compound; space group; system; theory; result; observed
Cu2Pt2Co; P-3m1, No. 164; -; PBEsol; "lattice parameter a 2.665 angstrom; unit-cell parameter c 10.52 angstrom; ρ_calc 14.79 g/cm^3; mean nearest-neighbor separation 2.561 angstrom; minimum distance from Pt to its nearest neighbors 2.603 angstrom; first-shell Pt bond distance (max.) 2.665 angstrom"; -
WO3; Pbcn; at 4 GPa; HSE06; "lattice parameter a 7.291 angstrom; lattice parameter b 7.620 angstrom; unit-cell parameter c 7.402 angstrom; ρ_calc 7.489 g/cm^3; mean nearest-neighbor separation 1.774 angstrom; minimum distance from O to its nearest neighbors 1.749 angstrom"; WO3 (rhombic, Pbcn) at ambient pressure: density = 7.16 g/cm³
In7P2As3Sb2; R3m, No. 160; +1% uniaxial strain along [0001]; r²SCAN; "lattice parameter a 4.358 angstrom; unit-cell parameter c 75.86 angstrom; ρ_calc 5.327 g/cm^3; mean nearest-neighbor separation 2.644 angstrom; minimum distance from Sb to its nearest neighbors 2.759 angstrom; first-shell Sb bond distance (max.) 2.849 angstrom"; -
GaAu2Mn; Pmmm, No. 47; -; PBEsol; "lattice parameter a 3.540 angstrom; lattice parameter b 4.202 angstrom; unit-cell parameter c 4.260 angstrom; ρ_calc 13.59 g/cm^3; mean nearest-neighbor separation 2.747 angstrom"; -